Computed values

rhombohedral Ti2CN (R-3m, #166), substitutional boron impurity at the nitrogen site (B(N)), 1 in 7 by DFT (PBEsol) => mean density of states in a window of roughly ±0.4 eV centred on EF 0.283 states/eV per atom
tetragonal ordered Hf0.5Zr0.5N (P4/mmm, #123), substitutional lead impurity at the zirconium site (Pb(Zr)), under +1% of biaxial strain in the (001) plane, 25% Pb by DFT (PBE) => mean density of states in a window of roughly ±0.4 eV centred on EF 0.295 states/eV per atom
orthorhombic ordered W0.5Mo0.5Si2 (Cmme, #67) by DFT (LDA) => mean density of states in a window of roughly ±0.4 eV centred on EF 0.126 states/eV per atom
trigonal InGa2As2Sb (P3m1, #156), substitutional tellurium impurity at the arsenic site (Te(As)) (next to 1 Ga and 3 In), 12.5% Te by DFT (LDA) => mean density of states in a window of roughly ±0.4 eV centred on EF 0.133 states/eV per atom